Crystal; Symmetry; Method; Remark; Result
vacancy-ordered double perovskite Rb2ZrCl6; Fm-3m; PBEsol; -; "arithmetic mean of the Voigt and Reuss shear moduli 6.78 GPa; Young's modulus (Voigt–Reuss–Hill average) 17.30 GPa; C11 19.68 GPa; C12 9.47 GPa; C44 8.19 GPa; Poisson's ratio (Voigt–Reuss–Hill average) 0.276"
Ag₃Cu₇; P4/mmm; EAM (force field); doubtful: it relaxed to a cell whose proportions differ from the given one's by over 8%; "arithmetic mean of the Voigt and Reuss shear moduli 43.66 GPa; Young's modulus (Voigt–Reuss–Hill average) 118.3 GPa; C11 221.3 GPa; C12 85.19 GPa; C13 121.6 GPa; C33 141.8 GPa"
Co2Hf3Ge4; C2/m; PET-OMat-S (machine-learned potential); -; "arithmetic mean of the Voigt and Reuss shear moduli 56.89 GPa; Young's modulus (Voigt–Reuss–Hill average) 150.5 GPa; Poisson's ratio (Voigt–Reuss–Hill average) 0.323; longitudinal sound velocity vl (polycrystalline) 4.506 km/s; isotropic aggregate VS 2.304 km/s; elastic-constant Debye temperature TD 303.4 K"
Ti5Se2S2; C2/m; PET-OMAD-S (machine-learned potential); -; "arithmetic mean of the Voigt and Reuss shear moduli 42.71 GPa; Young's modulus (Voigt–Reuss–Hill average) 106.5 GPa; highest Gamma-point phonon wavenumber of the calculated cell 385.3 cm-1; ΔE_mix vs. I4/m Ti₅Se₄ and I4/m Ti₅S₄ -3.507 meV atom⁻¹; Poisson's ratio (Voigt–Reuss–Hill average) 0.246; longitudinal sound velocity vl (polycrystalline) 4.986 km/s"
Mg8SiGe3; Pm-3m; vdW-DF; -; "arithmetic mean of the Voigt and Reuss shear moduli 44.29 GPa; Young's modulus (Voigt–Reuss–Hill average) 103.2 GPa; highest Gamma-point phonon wavenumber of the calculated cell 346.8 cm-1; ΔE_mix vs. Fm3̄m Mg₂Ge and Fm3̄m Mg₂Si 0.248 meV atom⁻¹; Poisson's ratio (Voigt–Reuss–Hill average) 0.165; longitudinal sound velocity vl (polycrystalline) 6.412 km/s"
TiNiAl₂; P3m1; EAM (force field); -; "arithmetic mean of the Voigt and Reuss shear moduli 29.15 GPa; Young's modulus (Voigt–Reuss–Hill average) 77.99 GPa; C11 137.2 GPa; C12 74.24 GPa; C13 47.15 GPa; C33 117.8 GPa"
Ti₃Ir₃Si₂Ge; P6̄; PET-MAD-S 1.6 (machine-learned potential); -; "arithmetic mean of the Voigt and Reuss shear moduli 92.29 GPa; Young's modulus (Voigt–Reuss–Hill average) 236.8 GPa; highest Gamma-point phonon wavenumber of the calculated cell 397.3 cm-1; Poisson's ratio (Voigt–Reuss–Hill average) 0.283; longitudinal sound velocity vl (polycrystalline) 5.330 km/s; isotropic aggregate VS 2.933 km/s"
Ti₂TaAlIr₄Co₈; Fmm2; MACE-MPA-0 (machine-learned potential); -; "arithmetic mean of the Voigt and Reuss shear moduli 102.5 GPa; Young's modulus (Voigt–Reuss–Hill average) 268.6 GPa; highest Gamma-point phonon wavenumber of the calculated cell 328.6 cm-1; ΔE_mix vs. Pmm2 TiTaIr₂Co₄ and Pmm2 TiAlIr₂Co₄ 9.563 meV atom⁻¹; Poisson's ratio (Voigt–Reuss–Hill average) 0.310; longitudinal sound velocity vl (polycrystalline) 5.450 km/s"